Calculated properties

When trigonal Cd6S2SeTe3 (P3m1, #156) (under biaxial strain of -0.8% in the (10-10) plane) is calculated with Stillinger-Weber (force field), the E(ε) − E(0) is 1.117 meV/atom and the mean in-plane stress (negative in compression) is -0.754 GPa. When monoclinic Fe2Pd2Ni3 (C2/m, #12) (under biaxial strain of -0.8% in the (001) plane) is calculated with EAM (force field), the E(ε) − E(0) is 0.824 meV/atom and the mean in-plane stress (negative in compression) is -1.382 GPa. We ran PET-OMAD-S (machine-learned potential) on tetragonal HfCrN (P4/nmm, #129) (+2% strain applied along the [001] axis) and found that its E(ε) − E(0) is 5.023 meV/atom and its axial stress under uniaxial loading (tensile positive) is 6.809 GPa. When monoclinic Cd4Zn2S3Te3 (Cm, #8) (under biaxial strain of +1% in the (001) plane) is calculated with Stillinger-Weber (force field), the E(ε) − E(0) is 1.818 meV/atom and the mean in-plane stress (negative in compression) is 1.062 GPa. When cubic Ru7Al (Fm-3m, #225) (strained +6.75% in shear between [110] and [001]) is calculated with PET-MAD-S 1.6 (machine-learned potential), the E(ε) − E(0) is 31.31 meV/atom and the τ is 10.92 GPa. We ran PBEsol on triclinic SiGe3N4O2 (P1, #1) (under biaxial strain of +1.5% in the (001) plane) (remark: doubtful: two programs disagree under PBEsol) and found that its E(ε) − E(0) is 3.911 meV/atom. We ran PBEsol on stannite Cu2HgSnSe4 (I-42m, #121) ((001) plane strained biaxially by +2%, remaining dimensions unchanged) and found that its E(ε) − E(0) is 7.382 meV/atom and its mean in-plane stress (negative in compression) is 2.440 GPa. When tetragonal PtAlIn (P4/nmm, #129) (+2.25% strain applied along the [100] axis) is calculated with r2SCAN (remark: doubtful), the E(ε) − E(0) is 3.426 meV/atom.